According to GGA-PBEsol, anion-doped polar o-HfO₂ with 1.56% of the anion sites occupied by C and 1.56% of the O sites vacant as charge compensation (Hf₃₂CO₆₂ cell at its equilibrium lattice parameters) has a mean static relative permittivity at constant strain of 23.7, a clamped static relative permittivity along a (long axis) of 20.0, a low-frequency dielectric constant along [010], clamped cell of 26.2 and an εc at fixed strain (static, polar axis) of 24.8.